Calculated properties

LuLaO2 (space group R-3m) / SevenNet-l3i5 (machine-learned potential) / formation energy per atom -2.93 eV per atom
rhombohedral Sr3ZnPtO6 (space group #167), Cd substituting for Zn (Cd_{Zn}), sublattice concentration 1/4 / HSE / substitutional energy 0.72 eV
monoclinic Ag2Al2SO3 (space group #5) / HSE / hole conductivity effective mass (directional harmonic mean) 1.758 m₀
rhombohedral Sc4Rh2NiGa(10-10) (space group #166), film thickness 5.2 Å / GGA-PBEsol / E_surf 1.67 J/m^2
trigonal SnPtS3Te (space group #156), Br substituting for S (Br_{S}) (site 2 of 3), sublattice concentration 1/12 / HSE (remark: doubtful: it includes the strain energy of another functional's geometry) / substitutional energy 1.02 eV
orthorhombic BaTiO3 (space group #20) / r2SCAN+rVV10 / formation energy per atom -3.48 eV per atom [expt.: BaTiO3 (P4mm): formation enthalpy -394.8 kcal/mol]
rhombohedral Al7As3Sb4 (space group #160), neutral Sb on the As site (Sb_{As}) (site 3 of 3), 42-atom host supercell, chemical potentials taken from the elemental phases / HSE (remark: doubtful: it includes the strain energy of another functional's geometry) / defect formation energy 0.55 eV
hexagonal Ca2Au3Zn6(10-10) (space group #189), film thickness 13.2 Å / GGA-PBEsol (remark: doubtful) / density of electronic states g(E) within roughly 0.2 eV on either side of the Fermi level 0.362 states/eV per atom
orthorhombic Ti4GeN2O (space group #38) / r²SCAN / cell volume per atom 11.3 Å³ per atom
monoclinic Sr7In3O2 (space group #10), Ge substituting for In (Ge_{In}) (next to 2 In and 10 Sr), sublattice concentration 1/6 / r²SCAN / density of electronic states g(E) within roughly 0.4 eV on either side of the Fermi level 0.322 states/eV per atom
MoTlOCl4, P substituting for O (P_{O}) in a sheet, sublattice concentration 1/4 / r²SCAN / ionization potential 6.62 eV
lautite (CuAsS) (space group Pnma), (110) surface, 5.3 Å film / GGA-PBEsol / mean distance to the closest neighbouring atom 2.251 Å / slab thickness between the outermost nuclei 3.972 Å / minimum interatomic distance 2.164 Å
orthorhombic TiNbO4(100) (space group #51), film thickness 5.8 Å / GGA-PBEsol / density of electronic states g(E) within roughly 0.2 eV on either side of the Fermi level 0.414 states/eV per atom / electron spin polarization in an energy window around EF 31.88 % / largest local spin magnetic moment μ_spin 0.159 Bohr magnetons
CuAl2AsSe2 (space group F222) / r²SCAN / θD from the mean sound velocity 333.2 K / elastic tensor component C11 131.8 GPa / elastic tensor component C12 33.21 GPa / elastic tensor component C13 57.30 GPa / elastic tensor component C33 101.0 GPa / elastic tensor component C44 43.74 GPa
monoclinic ordered GaP0.4As0.4Sb0.2(100) (space group #5), film thickness 13.4 Å / HSE / ionization potential 5.06 eV
C15 ZrMo2 (space group Fd-3m) / r²SCAN / density of electronic states g(E) within roughly 0.4 eV on either side of the Fermi level 0.573 states/eV per atom